Simulation summary

* MgS (space group F-43m): PBEsol calculated density 2.078 g/cm³, average nearest-neighbor distance 2.446 Å, a 5.648 Å, mean bond length between the Mg site and its 4 nearest neighbours 2.446 Å [experiment: a = 5.62 Å (zincblende); MgS (Fm-3m): density = 2.68 g/cm³ (pycnometry)]
* WVO4 (space group Cmmm), -1.2% uniaxial strain along [100]: PBE a 6.565 Å, lattice parameter b 6.847 Å, c lattice constant 2.880 Å, calculated density 7.664 g/cm³, average nearest-neighbor distance 1.960 Å, minimum first-shell distance around V 1.976 Å